Simulation summary

* Ca2IrNiO6 (C2/m), Pd substituting for Ir, 1 in 4: r²SCAN+rVV10 (remark: doubtful: it includes the strain energy of another functional's geometry) substitution energy 2.28 eV
* BeAg2GeS4 (I-4, No. 82), substitutional indium on the germanium site, site fraction 1/4: r²SCAN+D3(BJ) (remark: doubtful: it includes the strain energy of another functional's geometry) substitution energy 0.23 eV
* rock-salt MnN, substitutional niobium on the manganese site, site fraction 1/16: SevenNet-l3i5 (machine-learned potential) (remark: not the ground state) substitution energy -0.79 eV
* Zr5FeSb3 (P63/mcm, No. 193), substitutional cobalt on the iron site, site fraction 1/4: r2SCAN meta-GGA (remark: doubtful) substitution energy -0.40 eV